Computed values

epsilon-indium monoselenide, 2D sheet, 3 layers / r2SCAN+D3(BJ) / ionisation energy: 5.76 eV
H4NI (space group P4/nmm), sheet, 1 layer / HSE06+D3 / ionisation energy: 7.38 eV
trigonal Ca₂H₃Br(10-10) (space group P-3m1, No. 164), 10.0 Å film / HSE06 hybrid DFT / ionisation energy: 3.80 eV
monoclinic Bi₅SbSe₃Te₆ (space group Cm, No. 8), 2D sheet, 1 layer / r2SCAN+D3(BJ) (remark: doubtful) / ionisation energy: 5.64 eV
rhombohedral InGa₃BP₅(11-20) (space group R3m, No. 160), 5.7 Å film / HSE06 hybrid DFT (remark: doubtful: the cells may differ in a second way, such as a distortion that only some of them made, so their differences needn't come from the stated change) / ionisation energy: 5.31 eV
monoclinic ZnWO₄ (zinc tungstate) (space group P2₁/c, No. 14), (010) surface plane, 9.3 Å film / GGA-PBEsol / ionisation energy: 7.57 eV
tetragonal CdSiN₂(110) (space group I-42d, No. 122), 13.5 Å film / HISS+SOC / ionisation energy: 6.63 eV
monoclinic ordered Cd₀.₈Hg₀.₂O(100) (space group C2/m, No. 12), 14.4 Å film / r2SCAN meta-GGA / ionisation energy: 4.73 eV
monoclinic LaO₂(010) (space group C2/m, No. 12), 10.2 Å film / HSE06 hybrid DFT / ionisation energy: 4.45 eV
BeHg3S4 (space group I-42m), (100) surface, 8.4 Å film / r2SCAN+D3(BJ) / ionisation energy: 6.45 eV
LiAlH4 (space group I41/a), (001) surface, 7.8 Å film / rev-vdW-DF2 / ionisation energy: 6.82 eV
trigonal ordered In₀.₂₅Al₀.₇₅As(11-20) (space group P3m1, No. 156), 8.2 Å film / N12-SX / ionisation energy: 5.64 eV